Simulation summary

Q: What does r2SCAN give for Sc$_{2}$Mn$_{2}$PbSi (Imma)?
A: The net magnetic moment μ is 1.2 μB per atom.

Task: estimate the HISS result for MgCdSSe (110) (P4/mmm) (t$_{film}$ = 10.9 Å).
Answer: calculated E$_{g}$ 1.3 eV